1. α-quartz SiO2(10-10) with 7.6 vicinal silanols per nm², etch step (*O)3Si(OH) + HF(g) + H2O(g) → (*O)2SiF(OH) + *OH + H2O(g) (HF breaking the Si-O back bond, with H2O as the proton's relay), 1.31 nm² cell: r²SCAN+rVV10 (remark: so low a frequency is only rough) lower bound on the wavenumber of the unstable (imaginary) mode at the TS 135 1/cm